According to rev-vdW-DF2 with HSE06 band edges, Mg at the W position (Mg_W) in WO3 [P21/c, monoclinic] (Δμ_i = 0 for all elements, relative to the elemental phases) (remark: not checked against measurements) has a defect formation energy with E_F halfway between the VBM and CBM of 5.54 eV and a stable charge state q at midgap E_F of -1 e.
At the RPBE level, the Σ25 (710)[001] symmetric tilt grain boundary in fcc Rh (remark: the same calculation in r2SCAN missed its lab check) shows a γ_GB of 1.382 J m⁻².